Computed values

| compound | space group | case | theory | remark | result |
|---|---|---|---|---|---|
| orthorhombic CuSe | Cmcm | Br at the Se position (Br_Se) (4-fold site), 1/18 substitution | GGA-PBEsol | - | substitutional energy 0.09 eV |
| Zr5NbCN5 | P4/mmm | neutral N vacancy (next to 1 Nb and 5 Zr), 48-atom cell | r²SCAN+D3(BJ) | - | electronic density of states near the Fermi level (within about 0.4 eV) 0.297 states/eV per atom |
| hexagonal Sr3FeN3 | P63/m | Y at the Sr position (Y_Sr), 1/12 substitution | HSE | doubtful: it includes the strain energy of another functional's geometry | substitutional energy -1.73 eV |
| monoclinic WMo2S6 | Cm | neutral missing Mo atom (v_Mo), 36 atoms/cell | r²SCAN+D3(BJ) | - | average nearest-neighbor outward relaxation at the defect site 0.043 Å; max. displacement of host atoms 0.069 Å |
| tetragonal Hf2NiZnN | P4/nmm | (100) surface, 10.2 Å thick film | r²SCAN+SOC | doubtful: it includes the strain energy of another functional's geometry | E_surf 1.76 J m-2 |
| hexagonal HfCo6Si6 | P6/mmm | - | GGA-PBEsol | - | elastic constant C33 522.6 GPa; elastic constant C44 125.7 GPa; Poisson's ratio (Hill) 0.240; v_L (polycrystal) 7.306 km/s; transverse sound velocity v_t of the polycrystalline aggregate 4.275 km/s; Debye temperature (elastic) 622.7 K |
| monoclinic RbSiH3 | P21/m | - | LDA | doubtful: it includes the strain energy of another functional's geometry | ΔE_f -0.24 eV per atom |
| Zr2Pt3Se10 | P-3m1 | Cl substituting for Se (site 4 of 5), 1 in 30 | rVV10 | - | substitutional energy -0.82 eV |
| orthorhombic GeO2 | Ama2 | Bi at the Ge position (Bi_Ge), 1/12 substitution | HSE | - | unit-cell parameter a 8.838 Å; cell parameter along the b axis 9.131 Å; cell parameter along the c axis 5.164 Å; mean distance between the dopant and its 4 nearest neighbours 2.085 Å; relative change in volume per atom 3.415 % |
| Zr2PtNi2 | P4/mbm | (100) surface, 3.4 Å film | HSE | - | work function Φ 4.06 eV |
| monoclinic Ga3Al5As7Sb | Cm | Hg at the Ga position (Hg_Ga) (site 2 of 3), 1/6 substitution | AM05 | doubtful: it includes the strain energy of another functional's geometry | substitutional energy 1.45 eV |
| triclinic KCN6O2 | P-1 | (010) surface, 12.1 Å thick film | HISS | doubtful: it includes the strain energy of another functional's geometry | E_surf 0.09 J m-2 |
| rhombohedral Nb3C2 | R-3c | - | HSE | doubtful: it includes the strain energy of another functional's geometry | ΔE_f -0.69 eV per atom |
| tetragonal Li2BaSiTe4 | I-42m | Sb at the Te position (Sb_Te), 1/16 substitution | PBEsol+D3(BJ) | - | M_tot per cell 0.949 μ_B; largest local spin magnetic moment μ_spin 0.214 μ_B |
| CoAlCl6 | - | neutral missing Cl atom (v_Cl) in a sheet, 32 atoms/cell | HISS | doubtful: the cells may be in different spin or electronic states, so their differences needn't come from the stated change | calculated largest gap near E_F 1.217 eV; calculated energy of the lowest unoccupied state relative to the highest occupied state 1.217 eV; M_tot per cell 13 μ_B; largest local spin magnetic moment μ_spin 3.111 μ_B |
| tetragonal Rh4Ni | I4/mmm | neutral missing Ni atom (v_Ni), supercell size: 25 atoms, chemical potential limit: Rh-rich | r²SCAN+rVV10 | - | formation enthalpy 1.74 eV |